Computed values

At the HSE06 level, monoclinic magnesium arsenide (MgAs4) (P21/c, #14) shows a calculated bandgap of 0.67 eV.
At the r2SCAN+rVV10 level, orthorhombic CsRb4Li4Mg6H7F14 (Cmmm, #65) shows a G of 45 GPa and an elastic modulus (E) of 107 GPa.
According to r2SCAN+rVV10, a (310) slab of tetragonal strontium tungsten oxide (SrWO4) (I41/amd, #141) has a surface energy γ of 0.60 J/m².
At the r2SCAN level, monoclinic GaAl(BO3)2 (P2/c, #13) shows a G of 134 GPa and an elastic modulus (E) of 334 GPa.
At the r2SCAN+rVV10 level, trigonal Cd5P2I4 (2-1-12) (P31m, #157) (remark: perhaps lowered by a distortion) shows a surface energy γ of 0.39 J/m².
According to Boltzmann equation in the hybrid HSE06, tetragonal ScIn(PO4)2 (I-4m2, #119) (temperature: 300) has an average lattice thermal conductivity at 300 K from the Boltzmann transport equation (HSE06) of 7.75 W/m·K, a lattice contribution to the thermal conductivity at 300 K, minimized over direction (Boltzmann equation, HSE06 hybrid functional) of 7.11 W/m·K, a lattice thermal conductivity anisotropy ratio κ_max/κ_min at 300 K (BTE, HSE06) of 1.27, a mean relative phonon linewidth at 300 K (BTE, HSE06) of 1.53 % and an off-diagonal share of the lattice thermal conductivity at 300 K in an HSE06 BTE calculation of 4.95 %.
According to DD-RSH-CAM with spin-orbit coupling, monoclinic As2O3 (P21, #4) has a calculated DD-RSH-CAM minimum direct gap minus fundamental gap of 0.14 eV.
According to r2SCAN, a (211) slab of tetragonal ZrCr2 intermetallic (I41/amd, #141) has a workfunction of 3.95 eV.